Simulation summary

crystal	space group	case	theory	remark	result	experimental value
Ga4AlP4As	#44	+1.6% biaxial strain in (001), no Poisson relaxation	PBEsol	-	directionally averaged hole effective mass (harmonic mean) 0.197 m₀; strain energy per atom 5.606 meV atom⁻¹; average of the two in-plane principal stresses (tension taken as positive) 2.785 GPa	-
GeCO4	#5	-	PBE	doubtful	directionally averaged hole effective mass (harmonic mean) 5.958 m₀	-
MgZn3O4	#25	+1.6% uniaxial deformation along [100]	LDA (VWN)	doubtful	directionally averaged hole effective mass (harmonic mean) 0.588 m₀	-
NaLiClBr	R3m	-1.5% uniaxial strain along [0001]	MS2	doubtful	directionally averaged hole effective mass (harmonic mean) 1.121 m₀	-
open-framework Si (Si24)	-	-	SCC-DFTB (tight binding)	-	directionally averaged hole effective mass (harmonic mean) 0.385 m₀	Si (Fd-3m): hole mass 0.537 m_e
α-B6O	-	-4.5% [0001] uniaxial strain, lateral dimensions fixed	r²SCAN	-	directionally averaged hole effective mass (harmonic mean) 0.472 m₀; strain energy per atom 24.16 meV atom⁻¹; σ_uniaxial (tensile > 0) -23.84 GPa	-
ScTlS2	#194	-	PBE	-	directionally averaged hole effective mass (harmonic mean) 0.341 m₀	-
WMoS4	#160	-	GFN1-xTB (tight binding)	doubtful: it relaxed to a cell whose proportions differ from the given one's by over 8%	directionally averaged hole effective mass (harmonic mean) 0.664 m₀	-